[DFT-HSE06] O vacancy near where Al2O3 meets the (0001) face of 4H-SiC, 4H-SiC(000-1)/a-Al2O3, C face, interface 2, 4.3 Å into a-Al2O3, site coordinated by 3 Al (remark: one site in one model): total spin magnetization in charge state +1 = 1 μ_B, minimum Al–Al distance across the vacancy (q = +1) = 2.81 Å, max. Hirshfeld spin per atom (Al, q = +1) = 0.35 μ_B
[harmonic transition-state theory on r2SCAN+rVV10//rev-vdW-DF2] reaction Al(CH3)(Cp)* → Al(CH3)* + (Cp)* on Al/Sc-terminated Al3Sc(111) (remark: the same calculation in rev-vdW-DF2 missed its lab check on barriers): log10 of the forward rate constant in s⁻¹ at 200 °C = 11.5, log10 of the forward rate constant in s⁻¹ at 300 °C = 11.8, log10 of the forward rate constant in s⁻¹ at 400 °C = 12.0, base-10 logarithm of the per-site reverse rate constant in s⁻¹ at 300 °C and unit coverages = 3.1
[r2SCAN on r2SCAN+rVV10 geometries] am-SiO2 with a surface OH concentration of 4.1 per nm², O atom (in a molecule with no bond to the surface; bonded to H and C; donating an H bond to O) of intact adsorbed HCOOH, at a coverage of 0.69/nm² (remark: one small patch, and a learned potential made the glass; the surface is metastable, as it has a lower form): Bader effective charge of oxygen in the ground state = -1.23 e, net Bader charge of the core-ionized oxygen atom, core-hole charge included = -0.73 e, adsorbate Bader electron gain in the core-hole state (overstates charge transfer) = 0.11
[HSE06 + transition-state theory with a kT/h prefactor] near-interface regular oxygen atom, a-Al2O3 on a-In3GaZn2O8, 2.3 Å into the amorphous In3GaZn2O8 from interface 1, total charge +1, reaction: O-H → H on another O, sought towards the channel's middle (remark: one path at one site in one model; an end point may not be fully relaxed; not checked against measurements): log10(k_rev/s⁻¹) with zero-point energy correction at 125 °C = 1.8, log10(k_rev/s⁻¹) with zero-point energy correction at 400 °C = 6.6
[RPBE ΔSCF on r2SCAN+rVV10 geometries] bare Co(0001), surface Co atom (bonded to 9 Co, and to O of the adsorbate; 0.1 Å above the adsorbate-free surface's top heavy atom; one of 3 alike) beside intact adsorbed O2, coverage 1.19 per nm² (remark: its calibration, in a metal, may not carry over; at best metastable, as a reacted form is lower; about the mean of a spin-split line): BE(Co 2p3/2) relative to the Fermi edge with single-line experimental calibration = 778.23 eV
[DD-r2SCAN] diamond cubic Si (space group Fd-3m), C on Si's site next to In on Si's site, in its lowest form at each charge: (−/0) thermodynamic transition level above the valence band edge = 0.10 eV, shift per unit pressure of the (0/-1) defect level measured from the valence band edge, ET − EV = -3 meV/GPa, pressure dependence of the (0/-1) level depth below EC, d(EC − ET)/dP = -14 meV/GPa
[r2SCAN on r2SCAN+rVV10 geometries] bare Ir(111) slab, O atom (in CO; bonded to C) of reacted COS (split into CO (on Ir) and S (on Ir)), at a coverage of 0.98/nm² (remark: other products may be lower): Bader effective charge of oxygen in the ground state = -1.12 e, net Bader charge of the core-ionized oxygen atom, core-hole charge included = -0.70 e, adsorbate Bader electron gain in the core-hole state (overstates charge transfer) = 0.92
[RPBE//rev-vdW-DF2] SiI adsorbed on Si-terminated ZrSi2(021) (axes c < a < b) (remark: the same calculation in rev-vdW-DF2 missed its lab check; some starts fell apart, so it may be short-lived): formation energy taking SiH4(g), HI(g) and H2(g) as reference states = -1.35 eV
[PBEsol at r2SCAN's lattice] cubic Y2O3 (space group Ia-3), interstitial H, charge +1, C1 symmetry, local vibrational mode: the 2nd highest of 3, a bend or wag of H across its bond to O: harm. freq. = 1033 cm^-1
[rev-vdW-DF2//r2SCAN+rVV10] amorphous HfO2 film surface with an areal OH density of 6.7/nm², reaction [C5H7O2]* + MoCl5 → Cl* + [C5H7O2]MoCl4* at a full inhibitor layer of acetylacetone (enol) (bound by Hacac + OH* → C5H7O2* + H2O; 3.3 per nm²), less one molecule per cell,, slab cell with a surface area of 1.19 nm² (remark: not checked against measurements; its electronic state is in doubt; one patch of a glass that a learned potential made): transition-state energy relative to the separated reactants = 0.31 eV, activation barrier from the adsorbed state = 1.03 eV
[PBE0-D3(BJ)/SMD//B3LYP-D4] aqueous-phase HCl attack cleaving the Zr–N linkage of the Zr(OH)3-NH2 cluster representing an oxidized zirconium nitride surface, with 3 extra waters treated explicitly, 1 mol L⁻¹ preassembled etchant, metal first coordinates the incoming group (remark: this method missed its lab check; the metal has fewer neighbors than in many solids, so may react far more easily than its film; the metal may hold too few waters; ωB97M-V's barriers on metals are below measured ones): Δ‡G at 25 °C (greatest increase from the reactants or any preceding local minimum) = 51.8 kJ/mol, log10 of the reaction rate per bond in 1/s from the Eyring equation at 25 °C with the preassociated etchant complex at 1 M = 3.7
[DFT-HSE06] wurtzite ZnO (space group #186), F–vacancy defect pair (FO–VZn), ground-state configuration in each charge state (remark: not checked against measurements): (−/0) thermodynamic transition level above the valence band edge = 0.79 eV, shift per unit pressure of the (0/-1) defect level measured from the valence band edge, ET − EV = -11 meV/GPa, pressure dependence of the (0/-1) level depth below EC, d(EC − ET)/dP = 27 meV/GPa
[ωB97M-V/SMD//B3LYP-D4 with no outer waters] [BOF(OH)2]2- in aqueous media, tetrahedral, spin multiplicity 1: IAO net charge q(B) = 0.85 e, IAO-derived charge of ligand F = -0.64 e, IAO group charge averaged over the hydroxide ligands = -0.51 e, IAO atomic charge of the oxido ligand = -1.19 e, charge of the most positive hydrogen atom in the intrinsic atomic orbital basis = 0.374 e
[scalar-relativistic MP2] isolated neutral Ge–Mo atom pair, energies in the center-of-mass system, collision at zero impact parameter, lowest state found (remark: not checked against measurements): r_min at 1 eV = 1.854 Å, r_min at 3 eV = 1.761 Å, r_min at 10 eV = 1.578 Å, r_min at 30 eV = 1.362 Å, r_min at 100 eV = 1.091 Å, r_min at 300 eV = 0.845 Å
[r2SCAN with HSE06 band edges] w-AlN, interstitial Pd atom (Pd_i), under the most favourable growth conditions for the dopant, Δμ_Pd = -0.13 eV relative to the elemental phase (remark: a lower state may be missing; an unsure finite-size correction; not checked against measurements): defect formation energy at the valence band maximum (q = +4) = 3.16 eV, defect formation energy at the valence band maximum (q = +3) = 3.23 eV, defect formation energy at the valence band maximum (q = +2) = 3.69 eV
[DD-PBE0] substitutional F on the O site in amorphous In-Ga-O (In:Ga = 1:5), for EF at the conduction band minimum and ½F2 and ½O2 reservoirs, at the oxygen site formerly bound to gallium at 1.82 and 1.85 Å and indium at 2.13 Å (remark: a learned potential made the glass; not checked against measurements; one site in one model; includes a lasting rearrangement of the glass): formation energy of the defect in the -1 charge state = 0.54 eV
[DFT-PBEsol] polar orthorhombic (space group No. 29) ZrO2 co-substituted with Gd (12.5% of cation sites) and Ti (6.25% of cation sites) plus compensating O-site vacancies (3.12% of O sites), zero stress, single Zr26Gd4Ti2O62 SQS, single domain, axis 1 ∥ long axis, axis 3 ∥ P (fluorite reference) (remark: not checked against measurements; the polar phase is strongly distorted): 33 component of the piezoelectric strain tensor d = -1.2 pm/V, 31 component of the piezoelectric strain tensor d = -0.4 pm/V, 32 component of the piezoelectric strain tensor d = -0.9 pm/V, 15 component of the piezoelectric strain tensor d = 0.9 pm/V, 24 component of the piezoelectric strain tensor d = 12.1 pm/V, substrate-clamped piezoelectric response d33,f along c = -1.70 pm/V
[DFT-r2SCAN] vacancy-compensated Al-doped Pca2₁ Hf0.5Zr0.5O2, Al on 6.25% of cation sites and vacancies on 1.56% of O sites, (111) film, +1% biaxial strain, Hf15Zr15Al2O63 SQS cell, homogeneous polarization switching via the tetragonal phase (remark: not checked against measurements; the tetragonal structure is distorted): switching barrier Eb = 43.9 meV per formula unit, energy difference between the reversed and initial states at fixed dopant positions = 36.0 meV per formula unit, c-axis spontaneous polarization, half the polarization change on switching = 38.1 μC/cm2
[LAK on r2SCAN geometries] amorphous indium-zinc oxide (1:2 In:Zn), O atom (bonded to 2 In and 2 Zn; 2.43 Å from the defect) at an O vacancy (charge +2; the missing O was bonded to 3 In and 2 Zn; nearest metals Zn at 2.2 Å, In at 2.4 Å, In at 2.4 Å, Zn at 2.4 Å and In at 2.6 Å) (remark: such values missed their lab check; a learned potential made the glass; the sign means little, as η is near 1): C_Q(¹⁷O) = 1.54 MHz
[RPBE//rev-vdW-DF2] Si2H6* dissociation to 2 SiH3* on the Si termination of Mo3Si(110) (remark: not checked against measurements; an adsorbate has partly split): ΔE of reaction with adsorbates at infinite separation = -0.65 eV
[rev-vdW-DF2] reaction SiBr* + H* → HBr* + Si* on Si-terminated C54-TiSi2(111) (remark: this method missed its lab check; only an estimate, as no saddle converged): barrier height from the separately adsorbed reactants = 1.52 eV
[r2SCAN on HSE06 geometries] InGaZnO4 (space group #10), N–Sn defect pair (NO–SnGa), Ga and Zn ordered in rows, charge +1, spin 1/2, on the O site with 2 Ga and 2 Zn at a mean 2.03 Å, about C1 symmetry, nucleus: Sn with 4 O at 1.96 to 2.14 Å and 1 N at 2.03 Å, part of the defect, 2.03 Å from the atom with the most spin (remark: the isotropic part lacks core polarization): isotropic ¹¹⁹Sn hyperfine coupling constant A_iso = 405 MHz, axial component b of the tin-119 hyperfine tensor (A∥ = A_iso + 2b) = 11.3 MHz
[harmonic transition-state theory on optB88-vdW//rev-vdW-DF2] Mo(NH3)(OH)* dissociation to Mo(NH2)(OH)* and H* on the Mo/N termination of β-Mo2N(001) (remark: the same calculation in rev-vdW-DF2 missed its lab check on barriers; the program warned about an electronic state): base-10 logarithm of the per-site reverse rate constant in s⁻¹ at 300 °C and unit coverages = -2.3
[transition-state theory on ωB97M-V//r2SCAN+rVV10] pristine mixed-dimer-terminated GaP(001)-2×4, reaction SiH4(g) → SiH3* + H* (dissociative adsorption; SiH3 goes to the P atom and H to the Ga atom) at the two atoms of one dimer (bare Ga and bare P), lateral cell area of 2.36 nm² (remark: r2SCAN+rVV10 missed its lab check on barriers): base-10 logarithm of the per-site rate (s⁻¹, per free site) of barrier crossing from the gas at 1 Torr and 400 °C = -1.7, base-10 logarithm of the per-site rate (s⁻¹, per free site) of barrier crossing from the gas at 1 Torr and 550 °C = -0.8, base-10 logarithm of the per-site rate (s⁻¹, per free site) of barrier crossing from the gas at 1 Torr and 700 °C = -0.2, common logarithm of the rate constant in s⁻¹ for the adsorbed reactant to cross the barrier at 400 °C = 5.9
[CCSD(T)//ωB97X-D3(BJ)] gas-phase dissociative electron attachment e⁻ + AlF3(OMe2) → AlF3⁻ + Me2O (remark: not checked against measurements): thermochemical onset at 0 K = 0.62 eV
[B2GP-PLYP-D3(BJ)//ωB97X-D3(BJ)] gas-phase dissociative ionization e⁻ + MoO2(OEt) → MoO(OEt)⁺ + O + 2 e⁻ (remark: not checked against measurements): thermochemical onset at 0 K = 14.03 eV
[HISS] As_2O≡Ga• centre near the interface of Al2O3 on Ga-terminated GaAs(001), 0.8 Å into the GaAs from interface 1, the upper cation-terminated (001) face of GaAs against Al2O3, total charge +1, reaction: Ga-H → bare Ga + H in a nearby bond (remark: one path at one site in one model; the bonds that change differ from those named; the products have a lower arrangement; not checked against measurements): energy of the final state relative to the neutral passivated site alone and a hole at the valence edge of GaAs = 1.02 eV
[r2SCAN with spin–orbit coupling + a Boltzmann size-effect model] MgAg2In (space group Fm-3m), averaged over orientations, single crystal with fully diffuse surfaces (remark: not checked against measurements; its bulk resistivity comes from a calculation that missed its lab check; the lattice has imaginary phonons at 295 K in one or more functionals): electrical resistivity at T = 295 K for a square cross-section interconnect line with 5 nm width = 30.0 μΩ cm, electrical resistivity at T = 295 K for a square cross-section interconnect line with 10 nm width = 18.2 μΩ cm, electrical resistivity at T = 295 K for a square cross-section interconnect line with 20 nm width = 12.2 μΩ cm, electrical resistivity at T = 295 K for a square cross-section interconnect line with 50 nm width = 8.53 μΩ cm
[transition-state theory on HSE06-D3(BJ)//r2SCAN+rVV10] clean Si(001)-2×1 with one C atom just underneath the site, reaction AsH3(g) → AsH2* + H* (dissociative adsorption) at the two atoms of one dimer (bare Si and bare Si), lateral cell area of 2.36 nm² (remark: r2SCAN+rVV10 missed its lab check on barriers): base-10 logarithm of the per-site rate (s⁻¹, per free site) of barrier crossing from the gas at 1 Torr and 1000 °C = 4.5, common logarithm of the rate constant in s⁻¹ for the adsorbed reactant to cross the barrier at 400 °C = 9.1, common logarithm of the rate constant in s⁻¹ for the adsorbed reactant to cross the barrier at 600 °C = 9.9, common logarithm of the rate constant in s⁻¹ for the adsorbed reactant to cross the barrier at 800 °C = 10.4, common logarithm of the rate constant in s⁻¹ for the adsorbed reactant to cross the barrier at 1000 °C = 10.7
[LDA on r2SCAN+rVV10 geometries] CoAl(001)/BaTiO3(001)/CoAl(001) capacitor (P4mm film, Co-terminated electrodes) under short-circuit boundary conditions, 17 cation layers, TiO2-terminated, CsCl-type CoAl strained to match the film, abrupt interfaces, single domain (remark: the same calculation in r2SCAN+rVV10 missed its lab check; carriers spilled into the film in r2SCAN+rVV10, so barriers and fields reflect a pinned band edge, not the interface; includes any change in the interface's bonding): switching-induced shift of the electron injection barrier (P away from minus toward the electrode) = 0.58 eV
[ωB97M-V//ωB97X-D3(BJ)] gaseous LaH(NH2), name: amidohydridolanthanum (remark: not checked against measurements): adiabatic EA = 0.70 eV
[TASK] D023 Al3Zr, Al3Zr-type structure (remark: not checked against measurements): product of bulk resistivity and electron mean free path for current along a, with constant mean free path = 16.7 ×10⁻¹⁶ Ω m², ρλ along the c axis at constant λ = 29.6 ×10⁻¹⁶ Ω m², product of bulk resistivity and electron mean free path, averaged over current directions, with constant mean free path = 19.5 ×10⁻¹⁶ Ω m²